DFT results

r²SCAN predicts that a neutral vacant Cu site (Va_Cu) in monoclinic Ag7Cu2 (C2/m) (simulation box of 36 atoms) has a DOS near E_F (about ±0.4 eV) of 0.283 states/eV per atom.

r²SCAN gives LaYGa2 (P4/mmm) a DOS near E_F (about ±0.4 eV) of 0.503 states/eV per atom.

LDA predicts that Li replacing Pd (Li_Pd) in orthorhombic PdAl2 (Pnma) (1 out of 8) has a DOS near E_F (about ±0.4 eV) of 0.254 states/eV per atom.

TM predicts that Zn replacing Au (Zn_Au) (11-fold site) in rhombohedral Au2CuSn (R3m) (x_Zn = 12.5%) has a DOS near E_F (about ±0.4 eV) of 0.347 states/eV per atom.

GGA-PBEsol gives IrCo3Si2 (Pmc21) a DOS near E_F (about ±0.4 eV) of 0.874 states/eV per atom, a spin polarization near E_F of -6.87 % and a largest on-site spin moment of 0.583 μB.

vdW-DF3-opt1 predicts that trigonal Hf2TaS5Te (P3m1) has a DOS near E_F (about ±0.4 eV) of 0.350 states/eV per atom.

HSE predicts that a neutral Al vacancy (next to 3 Al and 2 Rh) in BaRhAl6 (P4/mmm) (32-atom cell) has a DOS near E_F (about ±0.4 eV) of 0.348 states/eV per atom.

GGA-PBEsol gives Mo replacing Ru (Mo_Ru) in CsCl-type TiRu (1 out of 16) a DOS near E_F (about ±0.4 eV) of 0.329 states/eV per atom.

GAM predicts that hexagonal La2RhSi3 (P6/mmm) has a DOS near E_F (about ±0.4 eV) of 0.528 states/eV per atom.

WC gives a neutral vacant Hf site (Va_Hf) in tetragonal HfTi5C3N3 (P4mm) (simulation box of 48 atoms) a DOS near E_F (about ±0.4 eV) of 0.281 states/eV per atom.

HSE gives famatinite Cu3SbS4 a DOS near E_F (about ±0.4 eV) of 0.040 states/eV per atom.

SCAN+rVV10 gives trigonal NbWIrO9 (P3) a DOS near E_F (about ±0.4 eV) of 0.322 states/eV per atom.

r2SCAN+SOC predicts that tetragonal La2Pd3InSn4 (P-4m2) has a DOS near E_F (about ±0.4 eV) of 0.374 states/eV per atom.

MS-PBEl predicts that Mo replacing Zr (Mo_Zr) in trigonal Hf3Zr3IrSb2 (P31m) (1 out of 9) has a DOS near E_F (about ±0.4 eV) of 0.695 states/eV per atom.

r²SCAN predicts that a neutral Ba antisite on the Mg site (Ba_Mg) in tetragonal BaMg2InGa (I4mm) (simulation box of 25 atoms) has a DOS near E_F (about ±0.4 eV) of 0.486 states/eV per atom.

r2SCAN+rVV10 gives Ga replacing Si (Ga_Si) in trigonal NiSiP2 (P3m1) (1 out of 9) a DOS near E_F (about ±0.4 eV) of 0.367 states/eV per atom.

GGA-PBEsol predicts that Zn replacing Ni (Zn_Ni) (next to 6 Co and 6 Ni) in trigonal Co3Ni3Cu4 (P3m1) (x_Zn = 11.1%) has a DOS near E_F (about ±0.4 eV) of 0.848 states/eV per atom, a spin polarization near E_F of -41.74 %, a total spin magnetic moment of the cell of 16.77 μB and a largest on-site spin moment of 1.637 μB.

HSE predicts that a neutral vacant Ti site (Va_Ti) in tetragonal TiRu4Al3 (I4/mmm) (simulation box of 32 atoms) has a DOS near E_F (about ±0.4 eV) of 0.650 states/eV per atom.

GGA-PBEsol gives orthorhombic Cr2Co3Ni3S8 (F222) a DOS near E_F (about ±0.4 eV) of 0.803 states/eV per atom, a spin polarization near E_F of -3.05 %, a largest on-site spin moment of 0.859 μB and a ΔH_mix relative to CrNi3S4 (P-43m) and CrCo3S4 (P-43m) of 3.276 meV per atom.

GGA-PBEsol gives a neutral vacant N site (Va_N) (5-fold site) in rhombohedral Hf3Zr3TaN8 (R-3m) (simulation box of 30 atoms) a DOS near E_F (about ±0.4 eV) of 0.285 states/eV per atom.

GGA-PBEsol predicts that Fe replacing Ni (Fe_Ni) in tetragonal CaNi2Cu4 (I4/mmm) (1 out of 8) has a DOS near E_F (about ±0.4 eV) of 0.625 states/eV per atom, a spin polarization near E_F of -17.80 %, a total spin magnetic moment of the cell of 3.468 μB and a largest on-site spin moment of 2.674 μB.

GGA-PBEsol predicts that Hf2ScRh2In3 (Ama2) has a DOS near E_F (about ±0.4 eV) of 0.538 states/eV per atom.

r²SCAN gives Pt3Cu4Sn (P-1) a DOS near E_F (about ±0.4 eV) of 0.322 states/eV per atom.

r²SCAN predicts that a neutral vacant Fe site (Va_Fe) (site 1 of 6) in orthorhombic Fe14GaGe (Cmmm) (simulation box of 32 atoms) has a DOS near E_F (about ±0.4 eV) of 0.603 states/eV per atom, a spin polarization near E_F of -42.94 %, a total spin magnetic moment of the cell of 71.08 μB and a largest on-site spin moment of 2.962 μB.